Simulation summary

Within SevenNet-0 (machine-learned potential), Co3NiC2 [Pm] (+1.2% biaxial strain in the (001) plane) is found to have a ΔE vs. the undeformed cell of 1.826 meV per atom and an avg. in-plane stress (+ = tension) of 2.601 GPa.
cubic spinel CdIn2O4 (ε_biax = -1.5% in the (001) plane) was studied in DFT-PBEsol, where its ΔE vs. the undeformed cell equals 3.137 meV per atom and its avg. in-plane stress (+ = tension) equals -2.116 GPa.
A 2D sheet of VWSe4 (under an in-plane biaxial strain of +4%) was studied in MACE-MPA-0 (machine-learned potential), where its ΔE vs. the undeformed cell equals 30.02 meV per atom and its average in-plane stress σ_2D (+ tensile, − compressive) equals 3.616 N/m.
Within SevenNet-0 (machine-learned potential), ZrCo6Ge3Si3 [P-6m2, no. 187] (ε_biax = +0.8% in the (0001) plane) is found to have a ΔE vs. the undeformed cell of 1.532 meV per atom and an avg. in-plane stress (+ = tension) of 2.317 GPa.